Simulation summary

formula & symmetry & case & method & volume [Å³ per atom] \\
\hline
WTiPd$_4$ & P4/mmm, tetragonal & - & PBEsol & 14.8 \\
HfMoSe2Te2 & P3m1 & - & vdW-DF3-opt2 & 24.9 \\
Sr2La2O2Te3 & C2/m & - & PBEsol & 28.5 \\
La$_2$HfZrO$_7$ & Cm, monoclinic & 5 GPa & PBEsol & 13.0 \\
W3TiSi8 & P4/mmm & - & PBEsol & 13.5 \\
YRhAuAg & Pmmm, orthorhombic & - & MACE-MPA-0 (machine-learned potential) & 18.5 \\
Ba$_2$IrO$_3$ & Immm, orthorhombic & - & HSE06 & 17.3 \\
MgZn$_2$S$_3$ & P3m1, trigonal & 2 GPa & PBEsol & 19.7 \\